DFT results

Calculations on Mn1 O3 Sc1 (Cc) with r2SCAN+U+rVV10 yield a magnetic moment of 0.80 μB/atom.
With r²SCAN, we obtain for TaMnCo4Al2 (R-3m) a magnetic moment of 0.75 μB/atom.
With r²SCAN, we obtain for H1 Rb1 Te2 Zr2 (P4/mmm) a magnetic moment of 0.00 μB/atom.
Calculations on F7 Lu2 Rb1 (P4/mbm) with GGA-PBE yield a magnetic moment of 0.00 μB/atom.